Simulation summary

At the PBEsol level, Ba₂WInO₆ (Fm3̄m) (remark: doubtful: the average over energy may be far from the value at the Fermi level itself, and can even change the other way) shows a DOS near E_F (about ±0.2 eV) of 0.760 states/eV per atom.
According to GAM, HgGaSe₂ (I4/mcm) (at 4 GPa) has a DOS near E_F (about ±0.2 eV) of 0.462 states/eV per atom.
At the N12 level, ZrMoWN₃ (Imm2) (on the lattice of ZrMoCrN3) shows a DOS near E_F (about ±0.2 eV) of 0.490 states/eV per atom.
According to r2SCAN, AgCu₅P (P4/mmm) (-1.2% biaxial strain in the (100) plane) has a DOS near E_F (about ±0.2 eV) of 0.303 states/eV per atom, an E_strain of 2.053 meV per atom and a mean in-plane normal stress in the tension-positive convention of -2.132 GPa.
At the MGGAC level, niobium monoarsenide (NbAs) (Pnma) (on the lattice of MoAs) shows a DOS near E_F (about ±0.2 eV) of 0.356 states/eV per atom.
According to vdW-DF-cx, La₂TiZnTa₂O₂ (P4̄m2) has a DOS near E_F (about ±0.2 eV) of 1.402 states/eV per atom.
According to BEEF-vdW, ordered In₀.₇₅Ga₀.₂₅As (I4/mmm) (-1.6% biaxial strain in the (001) plane) has a DOS near E_F (about ±0.2 eV) of 0.564 states/eV per atom.
At the BEEF-vdW level, CuSnS3 (R-3) shows a DOS near E_F (about ±0.2 eV) of 0.695 states/eV per atom.
According to r2SCAN, Mn₂CoCd (F4̄3m) (remark: not the ground state) has a DOS near E_F (about ±0.2 eV) of 1.079 states/eV per atom, a mean Fermi velocity ⟨v_F⟩ of 2.722 10⁵ m/s, a spin polarization around the Fermi energy of -68.76 % and a max. atomic spin moment m_s of 3.774 μ_B.
According to r2SCAN+SOC, Ni3Al (I4/mmm) has a DOS near E_F (about ±0.2 eV) of 1.228 states/eV per atom.
At the r2SCAN level, Sr2PtZn3Ga4 (P-4m2) shows a DOS near E_F (about ±0.2 eV) of 0.404 states/eV per atom.
At the HSE06 level, SrAg4Ge3 (P4/mmm) (on the lattice of SrZn4Ge3) shows a DOS near E_F (about ±0.2 eV) of 0.298 states/eV per atom.
According to r2SCAN, Ta6IrRh (Pm-3) (on the lattice of Mo6IrRh) has a DOS near E_F (about ±0.2 eV) of 0.418 states/eV per atom.
At the rev-vdW-DF2 level, TiSnSSe₃ (Cm) shows a DOS near E_F (about ±0.2 eV) of 0.293 states/eV per atom.
According to rev-vdW-DF2, MgPt4PdSb (P4/mmm) (+1.5% biaxial strain in the (001) plane) has a DOS near E_F (about ±0.2 eV) of 0.400 states/eV per atom.
At the HSE06 level, AuCu₂Li (I4̄m2) shows a DOS near E_F (about ±0.2 eV) of 0.219 states/eV per atom and a mean Fermi velocity ⟨v_F⟩ of 11.85 10⁵ m/s.
At the MS0 level, Al₄N₃P (R3m) shows a DOS near E_F (about ±0.2 eV) of 0.080 states/eV per atom.
At the LDA level, HfTa3Zr4 (Cmmm) shows a DOS near E_F (about ±0.2 eV) of 1.535 states/eV per atom.
According to PBEsol, Ti₂NbAl₅ (I4/mmm) has a DOS near E_F (about ±0.2 eV) of 0.626 states/eV per atom, a Voigt–Reuss–Hill shear modulus of 80.67 GPa, a modulus of elasticity (Hill average) of 199.4 GPa, a C11 of 194.2 GPa, a C12 of 100.3 GPa and a C13 of 85.01 GPa.
According to rSCAN, ordered W₀.₆Mo₀.₄N (Cm) (+1% biaxial strain in the (001) plane) has a DOS near E_F (about ±0.2 eV) of 0.524 states/eV per atom.
According to HSE06, W₃Pb (Pm3̄n) has a DOS near E_F (about ±0.2 eV) of 0.432 states/eV per atom.
At the r2SCAN level, MnGa₂Al₆ (P6̄2m) (-1% uniaxial strain along [0001]) shows a DOS near E_F (about ±0.2 eV) of 0.283 states/eV per atom, an E_strain of 0.624 meV per atom and a σ (uniaxial, tension positive) of -1.245 GPa.
According to PBEsol, RaSr₂RhO₅ (Immm) (on the lattice of BaSr2RhO5) (remark: doubtful: the average over energy may be far from the value at the Fermi level itself, and can even change the other way) has a DOS near E_F (about ±0.2 eV) of 0.440 states/eV per atom.
At the vdW-DF level, FeCo₂Ge (P4/mmm) shows a DOS near E_F (about ±0.2 eV) of 0.790 states/eV per atom, a mean Fermi velocity ⟨v_F⟩ of 2.549 10⁵ m/s, a spin polarization around the Fermi energy of -54.59 % and a max. atomic spin moment m_s of 2.674 μ_B.
At the AM05 level, NbPt₂ (Immm) shows a DOS near E_F (about ±0.2 eV) of 0.551 states/eV per atom and a mean Fermi velocity ⟨v_F⟩ of 6.112 10⁵ m/s.
At the PBEsol level, W₃NP (I4/mcm) shows a DOS near E_F (about ±0.2 eV) of 0.426 states/eV per atom.
At the WC level, SiPd₂ (I4/mmm) (+1.12% shear strain between [100] and [001]) shows a DOS near E_F (about ±0.2 eV) of 0.354 states/eV per atom, an E_strain of 0.396 meV per atom and a tangential stress of 0.824 GPa.
According to PBEsol, CdPbTe₂ (P4/mmm) has a DOS near E_F (about ±0.2 eV) of 0.259 states/eV per atom, a mean Fermi velocity ⟨v_F⟩ of 5.052 10⁵ m/s, a Voigt–Reuss–Hill shear modulus of 22.90 GPa, a modulus of elasticity (Hill average) of 59.39 GPa, a C11 of 79.86 GPa and a C12 of 49.76 GPa.
At the r2SCAN level, Sr₄Ni₃P (Pmm2) (on the lattice of Sr4Pt3P) shows a DOS near E_F (about ±0.2 eV) of 0.535 states/eV per atom, a Voigt–Reuss–Hill shear modulus of 17.88 GPa, a modulus of elasticity (Hill average) of 44.18 GPa, a Voigt-Reuss-Hill Poisson ratio ν_VRH of 0.236, a polycrystalline longitudinal sound velocity of 3.462 km s⁻¹ and an isotropic aggregate V_S of 2.036 km s⁻¹.
According to N12, ScTaCoSi2 (C2/m) (on the lattice of ScZrCoSi2) has a DOS near E_F (about ±0.2 eV) of 0.734 states/eV per atom.
At the r2SCAN+rVV10 level, 3R-TaS2 (R3m) (+1% biaxial strain in the (0001) plane) shows a DOS near E_F (about ±0.2 eV) of 0.770 states/eV per atom and a mean Fermi velocity ⟨v_F⟩ of 2.610 10⁵ m/s.
According to r2SCAN-L, ordered ScSe₀.₂S₀.₈ (Immm) (-1.5% uniaxial strain along [100], other dimensions held) has a DOS near E_F (about ±0.2 eV) of 0.572 states/eV per atom.